Computed values

Within HSE06 on r2SCAN geometries, an In atom (bonded to 5 O; to 6 O without the defect; 2.53 Å from the defect) at an O vacancy (charge +2; the missing O was bonded to 2 In, 1 Ga and 1 Zn; nearest metals Zn at 2.5 Å, In at 2.5 Å, Ga at 2.7 Å, In at 2.8 Å and Zn at 3.1 Å) in a-InGaZnO$_{4}$ (remark: such values missed their lab check, which had only other elements; a learned potential made the glass) is found to have an indium-115 quadrupolar coupling C_Q of 326 MHz.